{"formula": "KMgPO4·H2O", "sg": "Pmn21", "case": "electrons", "xc": "r2SCAN+SOC", "Seebeck coefficient at 600 K (doping 1e+18 per cm³) [μV/K]": -488, "Seebeck coefficient at 600 K (doping 1e+19 per cm³) [μV/K]": -293, "Seebeck coefficient at 600 K (doping 1e+20 per cm³) [μV/K]": -120}